Simulation summary

At the transition-state theory on rev-vdW-DF2//r2SCAN+rVV10 level, the reaction Si-H* + AlMe2Cl → Si-AlMeCl* + CH4 (ligand exchange on a hydrogen-ended surface) on H-terminated Si(100)-(2×1) with one H per dimer atom (1.18 nm² cell) (remark: not checked against measurements) shows a common logarithm of the rate coefficient in s⁻¹ for reaction from the adsorbed state at T = 300 °C of 2.5 and a common logarithm of the rate coefficient in s⁻¹ for reaction from the adsorbed state at T = 400 °C of 3.9. According to transition-state theory on optB88-vdW//r2SCAN+rVV10, trimethoxy(propyl)silane adsorbed on clean (110) surface of molybdenum (1.12 nm² cell, gas at 10 Pa) (remark: not checked against measurements; the adsorbed molecule has a nearly broken bond) has a log10 θ_eq of the intact molecule at 250 °C, neglecting reactions of -0.7. At the RPBE on rescaled r2SCAN geometries level, a freestanding 0.96 nm thick membrane with (100) surface orientation, made of Ir (space group Fm3̄m, no. 225) (5 atomic layers, 300 K, current along [001]) (remark: not checked against measurements) shows a width-normalized ballistic conductance at ΔE_F = -0.2 eV of 21.4 G₀/nm, a width-normalized ballistic conductance at ΔE_F = -0.1 eV of 21.4 G₀/nm, a width-normalized ballistic conductance at ΔE_F = +0.1 eV of 21.7 G₀/nm and a width-normalized ballistic conductance at ΔE_F = +0.2 eV of 22.8 G₀/nm. According to transition-state theory on r2SCAN+rVV10, the reaction Si-H* + aniline → Si-NHPh* + H2 on β-Si₃N₄(0001) surface terminated with 6.0 Si-H and 6.0 NH groups per nm² (1.50 nm² cell, gas at 10 Pa) (remark: this method missed its lab check on sticking probabilities) has a log10 of the site-normalised net rate (s⁻¹) at 150 °C, parallel reactions not considered of -20.2, a log10 of the site-normalised net rate (s⁻¹) at 250 °C, parallel reactions not considered of -16.5, a log10 of the site-normalised net rate (s⁻¹) at 350 °C, parallel reactions not considered of -13.9 and a log10 of the site-normalised net rate (s⁻¹) at 450 °C, parallel reactions not considered of -12.0. At the rev-vdW-DF2 level, the elementary step cyclo[CH(O)CH₂CH₂CHCHCH₂CH₂CH]* → 1,5-COD* + O* over Rh(211) (cod: 1,5-cyclooctadiene) (remark: not checked against measurements) shows a reaction energy with each species adsorbed separately of -0.75 eV. According to DFT (PBEsol), rock salt GaN with Mg on 4.17% of the cation sites and Ti on 4.17% of the cation sites (stress-free, one quasi-random Ga44Mg2Ti2N48 cell) (remark: the same calculation in HSE06 missed its lab check) has a calculated bandgap (counting any defect levels) of 0.7 eV. According to ωB97M-V//ωB97X-D3(BJ), the gas-phase dissociative electron attachment e⁻ + AsH2(OSiMe3) → AsH2⁻ + OSiMe3 (remark: not checked against measurements) has a 0 K thermochemical threshold energy of 2.21 eV. At the harmonic transition-state theory on rev-vdW-DF2 level, the elementary step TiI₄* + AlH₂* → AlH₂I* + TiI₃* on Al-terminated Al₃Ti(110) (remark: this method missed its lab check on barriers) shows a log10 of the forward rate constant in s⁻¹ at 200 °C, per site at unit coverages of 10.5, a log10 of the forward rate constant in s⁻¹ at 300 °C, per site at unit coverages of 10.9, a log10 of the forward rate constant in s⁻¹ at 400 °C, per site at unit coverages of 11.2 and a 300 °C reverse rate constant per site at unit coverages, log10(k/s⁻¹) of 8.6. At the HISS level, the Ga–vacancy complex (Ga_Zn–V_O) in InGaZnO₄ (space group P2/m, no. 10) (with its cations ordered, on the O site with 3 In + 1 Zn neighbours at a mean 2.12 Å, net spin 1 μB at charge +2 and 0 μB at charge +1, in a metastable form at charge +1) (remark: one charge is never the lowest (negative U); the pair isn't bound at some charges; such values missed their lab check) shows an E_rel (q = +2, from the q = +1 geometry) of 1.68 eV and an E_rel (q = +1, from the q = +2 geometry) of 1.17 eV. According to transition-state theory on r2SCAN+rVV10 with PBEsol's prefactor, a single Ir adatom at an A step (with a square microfacet) of Ru(0001) (remark: this method missed its lab check on barriers; the slab's magnetism may be an artefact; the prefactor is assumed, and may be tenfold off) has a rate constant k(25 °C) per path for descent of the step by the exchange mechanism of 13000 s⁻¹, a rate constant k(100 °C) per path for descent of the step by the exchange mechanism of 630000 s⁻¹, a rate constant k(250 °C) per path for descent of the step by the exchange mechanism of 5.1e+07 s⁻¹ and a rate constant k(400 °C) per path for descent of the step by the exchange mechanism of 5.8e+08 s⁻¹. At the r2SCAN+rVV10 level, an unsupported (101) nanosheet comprising 8 cationic layers of orthorhombic Pca21-ZrO₂ (polar axis c, in-plane lattice relaxed, with areas as cut, with 1 × (OH⁻ added on the positive face and H⁺ added on the negative face) per 37 Å² cell) (remark: not checked against measurements) shows an average Bader charge per cation in cation layer 7 from the P+ surface of 2.67 e and an average Bader charge per cation in cation layer 8 from the P+ surface of 2.62 e. At the HSE06-D3(BJ)//r2SCAN+rVV10 level, the reaction Y(acac)3* → Y vacancy + Y(acac)3(g) at a top Y atom (originally bonded to 3 O and 3 F) on fluorinated bixbyite Y2O3(111), with 3.1 F per nm² (1.94 nm² cell) (remark: not checked against measurements; a state may be metastable) shows an energy to desorb the etch product of 6.43 eV. At the transition-state theory on optB88-vdW//r2SCAN+rVV10 level, the reaction O-H* + Mo(NMe2)4 → O-Mo(NMe2)3* + HNMe2 (Mo(NMe2)4 = tetrakis(dimethylamido)molybdenum) at a full inhibitor layer of acetylacetone (enol) (bound by Hacac + OH* → C5H7O2* + H2O; 3.6 per nm²), less one molecule per cell, on a-Al₂O₃ (7.2 OH/nm²) (1.11 nm² cell, gas at 10 Pa) (remark: not checked against measurements; one patch of a glass that a learned potential made; the slab has a lower form; with estimated vibrations) shows a k_B T² d ln k/dT for the reaction from the adsorbed state at 250 °C of 2.17 eV, a common logarithm of the forward reaction rate coefficient (per second, from the adsorbed state) at 250 °C of -11.5, a decadic logarithm of the reverse reaction rate constant, k in s⁻¹, at 250 °C of 9.6 and a log10 of the reaction probability per impingement at T = 250 °C of -21.2. According to HSE06 ΔSCF on r2SCAN+rVV10 geometries, an Al atom (bonded to C and 2 Cl, and to O of the surface) of intact adsorbed AlMeCl2 on a-SiO₂ (4.1 OH/nm²) (coverage 0.69 per nm²) (remark: its lab check passed, but had no case like this; one small patch, and a learned potential made the glass; the surface is metastable, as it has a lower form; its calibration, in a metal, may not carry over) has an Al 2p3/2 binding energy (referenced to the vacuum level of the adsorbate-free surface, calibrated to one measured line) of 80.16 eV. According to ωB97M-V//ωB97X-D3(BJ), the gas-phase dissociative ionization e⁻ + ZnMe(NC4H8) → Zn(NC4H8)⁺ + CH3 + 2 e⁻ (ligand: pyrrolidino) (remark: not checked against measurements) has a 0 K thermochemical threshold energy of 10.28 eV. According to B2GP-PLYP-D3(BJ)//ωB97X-D3(BJ), the gas-phase dissociative ionization e⁻ + SiMe3(NHSiMe3) → SiMe3 + NHSiMe3⁺ (rearranged) + 2 e⁻ (remark: not checked against measurements) has a 0 K thermochemical threshold energy of 10.54 eV. At the r2SCAN meta-GGA level, an additional potassium atom in the amorphous Si₂N₂O matrix (charge +1, Fermi level at mid-gap, mean over cells' lowest sites) (remark: not checked against measurements; a learned potential made the glass; the guest binds to a flaw of the glass in some cells; the glass settled further in some cells) shows a formation energy in the K-rich limit (bulk K reference) of -1.40 eV and a formation energy with μ_K set to the energy of an isolated K atom of -2.25 eV. According to HISS, a Si vacancy near the HfO₂/Si(001) interface (4.6 Å into the Si from interface 1, the upper (001) face of Si against HfO2, at a site bonded to 4 Si) (remark: one site in one model; one charge is only metastable; the defect moves or rebonds away from this site; not converged with the cell's size; the same calculation in HSE06 missed its lab check) has a thermodynamic charge-state transition energy (-1/-2) from the top of the silicon valence band of 1.56 eV. According to r2SCAN+rVV10, a perovskite cell of 8 CaTiO₃ units with 4 of its titanium atoms replaced by tin (one quasi-random cell, stress-free, space group P1) (remark: not checked against measurements) has an oxygen character of the valence-band-edge states of 0.93, a normalized projection of the CBM onto Ti atoms of 0.87 and a normalized projection of the CBM onto O atoms of 0.10. According to RPBE at r2SCAN's lattice, Ga-site Be (Be_Ga) in GaAs (charge -1, Td symmetry) has a Be–As separation averaged over 4 neighbours of the defect's beryllium atom (64-site supercell, single-k-point sampling) of 2.268 Å. According to harmonic transition-state theory on rev-vdW-DF2, the reaction AlCpCl2* → AlCl2* + (Cp)* on Al-terminated θ-CuAl2(001) (remark: this method missed its lab check on barriers) has a decadic logarithm of the forward rate coefficient in s⁻¹ at 200 °C of 7.6, a decadic logarithm of the forward rate coefficient in s⁻¹ at 300 °C of 8.1, a decadic logarithm of the forward rate coefficient in s⁻¹ at 400 °C of 8.5, a 300 °C reverse rate constant per site at unit coverages, log10(k/s⁻¹) of 7.6 and a reactive sticking coefficient at 300 °C (log10) of 0.0. At the scalar-relativistic r2SCAN level, an isolated system of one neutral silicon atom and one neutral nickel atom (lowest electronic state found, the interaction energy over the bare nuclei's repulsion) (remark: not checked against measurements) shows a φ(r = 1.1 Å) of 0.00592, a φ(r = 1.2 Å) of 0.00383, a φ(r = 1.3 Å) of 0.00237, a φ(r = 1.4 Å) of 0.00126, a φ(r = 1.5 Å) of 0.000439 and a φ(r = 1.6 Å) of -0.000151. According to r2SCAN+rVV10, the reaction In* + F* + SiI4(g) → InI* + SiFI3(g) at a top In atom (originally bonded to 3 O and 3 F) on In₂O₃(111) (bixbyite, Ia-3, fluorinated surface, 3.4 F/nm²) (1.78 nm² cell) (remark: not checked against measurements) has a ΔE of ligand uptake of -1.20 eV. At the r2SCAN+rVV10 level, the etch step *ReO3 + *F → ReO3F(g) (the Re is an adatom, and takes F from the terrace) on Re(0001) with a terrace F coverage of 1.0 nm⁻² (1.05 nm² cell) shows a ZPE correction to E_a of -0.02 eV and a zero-point energy correction to the reaction energy, products separated of 0.03 eV.